Calculated properties

According to r²SCAN+rVV10, the reaction Cr(hfac)* + 2 F* → Cr vacancy + CrF2(hfac)(g) at a top Cr atom (originally bonded to 5 F) on CrF3(01-12) (5-fold-coordinated site) (1.27 nm² supercell) (remark: not checked against measurements; includes a rearrangement of the surface) has a desorption energy of the volatile etch product of 7.20 eV.

At the r²SCAN+rVV10 level, the reaction Sn(CH3COO)* + 3 F* → Sn vacancy + SnF3(CH3COO)(g) at a top Sn atom (originally bonded to 6 F) on SnF4(001) slab (1.65 nm² supercell) (remark: not checked against measurements) shows a desorption energy of the volatile etch product of 4.46 eV.

At the r²SCAN+rVV10 level, the reaction Zr(hfac)2* + 2 F* → Zr vacancy + ZrF2(hfac)2(g) at a top Zr atom (originally bonded to 6 F; already out on the surface, 6.4 Å from its lattice site) on surface-fluorinated monoclinic ZrO2(-111) (F coverage: 18.0 atoms/nm²) (for a reconstructed variant of the surface, lateral cell area 1.33 nm²) (remark: not checked against measurements; crowded by its periodic images; the last uptake includes an O atom's return to its site; the surface has many rebuilt forms, and lower ones may exist; the surface is metastable, as it has a lower form) shows a desorption energy of the volatile etch product of 3.44 eV.

At the r²SCAN+rVV10 level, the reaction Y(OCH3)3* + 3 H* (on O) → Y vacancy holding 3 H + Y(OCH3)3(g) at a top Y atom (originally bonded to 5 O) on bare bixbyite Y2O3(111) (1.94 nm² cell) (remark: not checked against measurements) shows a desorption energy of the volatile etch product of 7.55 eV.

According to rev-vdW-DF2//r²SCAN+rVV10, the reaction AlCl3(THF)2* + 3 H* (on O) → Al vacancy holding 3 H + AlCl3(THF)2(g) at a top Al atom (originally bonded to 3 O) on clean (0001)-oriented α-Al2O3 slab (1.37 nm² supercell) (remark: not checked against measurements; a state may be metastable; crowded by its periodic images) has a desorption energy of the volatile etch product of 2.60 eV.

According to ωB97M-V//r²SCAN+rVV10, the reaction Hf(HCOO)4* → Hf(HCOO)4(g) at the added Hf atom (originally bonded to 6 F) on HfF4(100) plus one HfF4 unit (1.52 nm² supercell) (remark: not checked against measurements) has a desorption energy of the volatile etch product of 3.89 eV.

At the RPBE//r²SCAN+rVV10 level, the reaction Al(CH3)2* + F* → Al vacancy + AlF(CH3)2(g) at a top Al atom (originally bonded to 6 F) on 6-fold site of α-AlF3(01-12) (1.92 nm² supercell) (remark: not checked against measurements) shows a desorption energy of the volatile etch product of 1.95 eV.

At the HSE06-D3(BJ)//r²SCAN+rVV10 level, the reaction Ag(PMe3)* + Cl* → Ag vacancy + AgCl(PMe3)(g) at a top Ag atom (originally bonded to 4 Cl) on AgCl(100) slab (1.81 nm² supercell) (remark: not checked against measurements; the whole slab distorted, so it may not be the real surface) shows a desorption energy of the volatile etch product of 2.41 eV.

According to RPBE//r²SCAN+rVV10, the reaction Co(THF)2* + 2 Cl* → CoCl2(THF)2(g) at the added Co atom (originally bonded to 4 Cl) on CoCl2(10-14) plus one CoCl2 unit (1.49 nm² supercell) (remark: not checked against measurements; its electronic state is in doubt) has a desorption energy of the volatile etch product of -0.06 eV.